[r2SCAN meta-GGA] NiGd4O4Se4 [C2/m], Mössbauer hyperfine parameters of 155Gd: mean isomer shift against a source in SmPd3 = 0.53 mm/s
[r2SCAN meta-GGA] Gd5As2O10Br [C2/m], Mössbauer hyperfine parameters of 155Gd: mean isomer shift against a source in SmPd3 = 0.54 mm/s
[r2SCAN meta-GGA] Gd3(BO3)2F3 [C2/c], 155Gd Mössbauer spectrum: mean isomer shift against a source in SmPd3 = 0.60 mm/s
[r2SCAN meta-GGA] La3Gd5O12 [I212121], 155Gd Mössbauer spectrum: mean isomer shift against a source in SmPd3 = 0.50 mm/s
[r2SCAN+rVV10] OsGd4Cl4 [C2/c], Mössbauer hyperfine parameters of 155Gd: mean isomer shift against a source in SmPd3 = 0.28 mm/s
[r2SCAN meta-GGA] gadolinium digermanate [P1], Mössbauer hyperfine parameters of 155Gd: mean isomer shift against a source in SmPd3 = 0.56 mm/s
[r2SCAN meta-GGA] Rh3Gd7 [P6_3mc], Mössbauer hyperfine parameters of 155Gd: mean isomer shift against a source in SmPd3 = 0.03 mm/s
[r2SCAN meta-GGA] Al4Gd4O11 [Pm], Mössbauer hyperfine parameters of 155Gd: mean isomer shift against a source in SmPd3 = 0.58 mm/s
[r2SCAN meta-GGA] Gd2Te4SO14 [P-1], Mössbauer hyperfine parameters of 155Gd: mean isomer shift against a source in SmPd3 = 0.58 mm/s
[r2SCAN meta-GGA] Ir2Gd5 [C2/c], Mössbauer hyperfine parameters of 155Gd: mean isomer shift against a source in SmPd3 = 0.06 mm/s
[r2SCAN meta-GGA] Gd4C2Br3 [Pnma], 155Gd Mössbauer spectrum: mean isomer shift against a source in SmPd3 = 0.42 mm/s
[r2SCAN+rVV10] Gd8CrTe13Cl [Cmc21], 155Gd Mössbauer spectrum: mean isomer shift against a source in SmPd3 = 0.62 mm/s
[r2SCAN meta-GGA] Gd2B5 [P21/c], 155Gd Mössbauer spectrum: mean isomer shift against a source in SmPd3 = 0.54 mm/s
[r2SCAN+rVV10] Gd6NiCl10 [P-1], 155Gd Mössbauer spectrum: mean isomer shift against a source in SmPd3 = 0.52 mm/s
[r2SCAN meta-GGA] Gd2Ni12As7 [P-6], 155Gd Mössbauer spectrum: mean isomer shift against a source in SmPd3 = 0.61 mm/s
[r2SCAN meta-GGA] Gd3La13O24 [P1], Mössbauer hyperfine parameters of 155Gd: mean isomer shift against a source in SmPd3 = 0.52 mm/s